Calculated properties

Formula  Symmetry  Method  Remark  Formation energy [eV per atom]
LaAgBi$_2$  P4/nmm  PBEsol  -  -0.63
Bi4SOSe2Cl4  Cm  rVV10  -  -0.86
Rh$_3$Sn  I4/mmm  rev-vdW-DF2  doubtful: it includes the strain energy of another functional's geometry  -0.08
Zr$_2$PdCu$_3$Al$_2$  P3m1  r2SCAN  -  -0.51